DFT results

gaseous V(NHMe)4⁺ (singlet, cation of: tetrakis(methylamido)vanadium) was studied in ωB97X-D3(BJ), where its Hirshfeld charge on the V atom equals 0.55 e, its least positive Hirshfeld charge on one methylamido ligand equals 0.09 e and its most positive Hirshfeld charge on one methylamido ligand equals 0.14 e.
Within ωB97X-D3(BJ), gaseous VCp(OH)⁺ (triplet, cation of: (cyclopentadienyl)(hydroxo)vanadium) is found to have a Hirshfeld charge on the V atom of 0.67 e, a Hirshfeld charge on the cyclopentadienyl ligand of 0.39 e, a Hirshfeld charge on the hydroxo ligand of -0.06 e, a Hirshfeld spin population on the V atom of 1.99, a Hirshfeld spin population on the cyclopentadienyl ligand of 0.04 and a Hirshfeld spin population on the hydroxo ligand of -0.03.
gaseous VH(NHMe)3⁺ (singlet, cation of: hydridotris(methylamido)vanadium) was studied in ωB97X-D3(BJ), where its Hirshfeld charge on the V atom equals 0.52 e, its Hirshfeld charge on the lone H on the central V equals -0.06 e and its Hirshfeld charge on each methylamido ligand equals 0.18 e.